r2SCAN predicts that the (001) facet of Al2V3O8 (P43212) has a surface energy of 1.12 J/m².